DFT results

MoO(SO4) (P4/n); hybrid DFT (HSE06); average volume per atom: 11.4 Å³/atom
Li4Zr3O8 (P2/c), (12-3) surface; r2SCAN+rVV10 (remark: about 0.5 eV more on a face of like energy); E_vac − E_CBM (semilocal DFT): 1.86 eV; ionisation potential from a semi-local functional: 6.21 eV
Y2Zn3 (Cmcm); r2SCAN+rVV10 (remark: the magnetic order is undecided); magnetic moment per atom: 0.09 μB/atom
Bi3O2S3 (I4/mmm); hybrid DFT (HSE06); calculated minimum vertical gap between the valence and conduction bands: 0.87 eV; calculated band gap in the presence of spin-orbit coupling: 0.40 eV
Be (P63/mmc), (0001) surface; DFT (r2SCAN); r2SCAN-calculated energy of nondissociative adsorption of H2O: -0.17 eV
RhPt4 (I4/m); DFT (r2SCAN); shear elastic modulus: 87 GPa; Young's modulus E: 234 GPa
B20 cobalt monosilicide, (100) facet, spin polarization neglected; DFT (LDA); γ_surf: 2.38 J m-2
SrAu10Zn2 (Fmmm), (101) facet; DFT (r2SCAN); γ_surf: 0.90 J m-2
In3Sn (C2/m), (001) facet; RPBE; γ_surf: 0.21 J m-2
ZrCoSn (P-62m), (30-32) facet; DFT (r2SCAN); γ_surf: 1.58 J m-2
Dy2NiSi2 (C2/m); r2SCAN+rVV10; shear elastic modulus: 70 GPa; Young's modulus E: 173 GPa
TbDy (P-6m2), (0001) facet; DFT (r2SCAN) (remark: on the Dy side of (0001), next to Dy); dissociation barrier of adsorbed NH3 (r2SCAN): 0.61 eV; r2SCAN transition-state energy for NH3 dissociation: -0.247 eV; r2SCAN energy of NH3 fragments coadsorbed on neighboring sites: -2.56 eV
SrAlSiN3 (P21), anion: N; DFT (r2SCAN); reaction energy for hydrolysis to NH3: -1.82 eV per H₂O
elpasolite Cs2NaSbCl6; r2SCAN+rVV10; average volume per atom: 30.4 Å³/atom
ordered Mg0.5Cd0.5Br2 (R-3m); HSEsol; average volume per atom: 29.0 Å³/atom
Ag3SnTe3 (P21/c); DFT (r2SCAN); magnetic moment per atom: 0.00 μB/atom
GdCo2Ni2B (Cmm2), (111) facet; RPBE (remark: on the Gd side of (111), next to Co and Gd); DFT-RPBE N2 dissociation barrier starting from the gas-phase molecule: 0.78 eV
Zr4InC2Sb (P-6m2); DFT (r2SCAN); magnetic moment per atom: 0.00 μB/atom
Tb5Ge3C (P63/mcm), (0001) facet; DFT (r2SCAN); γ_surf: 0.95 J m-2
Mn3Pd5Sn2 (R-3m); r2SCAN+rVV10; magnetic moment per atom: 0.86 μB/atom
CdAlSbS (Pca21); DFT (r2SCAN); average volume per atom: 27.0 Å³/atom
MgNi2Sb (Fm-3m); r2SCAN+rVV10; mass per unit volume: 7.75 g/cc; E_hull (compound itself excluded from the hull): 116 meV atom⁻¹; E_coh: 3.82 eV/atom; Fermi-level density of states: 0.38 per eV per atom
A-site-ordered perovskite LaCu3Ru4O12, (100) facet; RPBE; RPBE adsorption energy of H: -0.86 eV; RPBE-calculated adsorption energy E_ads for CH3: 0.60 eV; RPBE ΔΔE_ads (H − CH3): -1.45 eV
BaIn2Bi (Cmcm); r2SCAN+rVV10; calculated bandgap: 0.00 eV